Simulation summary

When Li3OI (P63/mmc) is calculated with PBE, the volume is 18.5 Å^3/atom.